First-principles data

In4Se3S (P3m1) was studied in DFT (LDA) (remark: without LO-TO splitting), where its highest zone-center phonon equals 269 cm⁻¹.
Ge5C3 (Amm2) was studied in rVV10 (remark: doubtful: it includes the strain energy of another functional's geometry), where its formation energy equals 0.9 eV per atom.
Within PET-OMAD-S (machine-learned potential), InYAlN3 (Cm) is found to have a shear modulus (Hill average) of 47.88 GPa, a Young's modulus (Hill average) of 128.3 GPa, a Poisson's ratio (Hill average) of 0.340, a longitudinal speed of sound in a polycrystal of 6.083 km/s, a transverse speed of sound in a polycrystal of 2.999 km/s and an elastic Debye temperature of 414.2 K.
Within rev-vdW-DF2, SnMoS4 (P-6m2) (+1.2% biaxial strain in the (0001) plane) is found to have a strain normal to the (0001) plane of -0.593 %.